Task: estimate the r2SCAN on HSE06 geometries result for Se on O's site in monoclinic HfO2 in P21/c (charge +3, spin 1/2, on the O site with 3 Hf at a mean 2.08 Å, about C1 symmetry, nucleus: O with 4 Hf at 2.11 to 2.27 Å, 2.89 Å from the atom with the most spin) (remark: this charge is never the stable one; in a test radical the isotropic part was over 25% off the all-electron value).
Answer: a_iso(¹⁷O) -9.32 MHz and ¹⁷O dipolar hyperfine coupling T (A∥ = a_iso + 2T) -3.51 MHz

Q: What does DFT-PBEsol give for the band of the O-H stretch of hydrogen-bonded OH bonded to Si (one mode per cell) at the reacting site before the step O-HfCl(OH)2* + H2O → O-Hf(OH)3* + HCl (earlier: HfCl4 binds at O-H and loses Cl as HCl, then H2O replaces the grafted group's Cl with OH, releasing HCl (twice)) on α-cristobalite SiO₂(101) surface with 4.9 single silanol groups per nm² (cell area 1.6 nm²)?
A: The mean bond distance of the stretching bonds is 1.002 Å.